r2SCAN+rVV10 gives Cs₂PtI₂Cl₄ [#139] a density of 4.89 g/cm³, an energy above competing phases of 8 meV/atom and a cohesive energy of 3.14 eV/atom. DFT (r2SCAN) predicts that Cs₂ReBr₆ [#225] has a largest atomic moment of 1.99 μB, a magnetisation of 0.00 T and a lead of parallel spins over the best other order of -8 meV per magnetic atom.